When a surface Ti atom (bonded to 5 N, and to C of the adsorbate; level with the adsorbate-free surface's top heavy atom) beside intact adsorbed acetone on clean TiN(100) surface (adsorbed at an areal density of 0.86/nm²) is calculated with r2SCAN on r2SCAN+rVV10 geometries, the Bader charge of Ti (ground state) is 1.88 e and the Bader charge of Ti (with the core hole, counting its charge) is 1.51 e.